Computed values

| Crystal | Space group | System | Theory | Remark | Result | lab value |
|---|---|---|---|---|---|---|
| GeSe | - | sheet, +3% biaxial strain in its plane | AM05 | without LO-TO splitting | highest phonon wavenumber at q = 0 (without LO–TO splitting) 245 cm^-1 | - |
| orthorhombic SnWO5 | Pmc21 | +3% biaxial strain in the (100) plane, other dimensions held | HSE06 | - | computed energy gap 3.67 eV | - |
| rhombohedral PdAu | R-3m | +1.2% uniaxial strain along [1-100] | rev-vdW-DF2 | - | average volume per atom 16.4 Å³ per atom | - |
| rhombohedral CSi3 | R3m | +1.2% biaxial strain in the (0001) plane | PBE | - | computed energy gap 0.00 eV | - |
| orthorhombic Ta3NbC4 | Pmmm | - | PET-MAD-S 1.6 (machine-learned potential) | - | B0 247 GPa | - |
| orthorhombic SnO | Cmce | - | rVV10 | - | formation energy per atom -1.32 eV per atom | SnO (tetragonal, P4/nmm): formation enthalpy = -286 kJ/mol |
| BiVSe4 | P-6m2 | - | PBE+D3(BJ) | - | calculated density 6.933 g/cm^3; avg. NN distance rNN 2.714 Å; a-axis lattice constant 3.505 Å; cell parameter along the c axis 12.96 Å; average distance from the Se site to its 3 nearest neighbors 2.714 Å | - |
| LaH2Cl | P6/mmm | - | PBEsol | - | CBM effective mass 0.71 m_0 | - |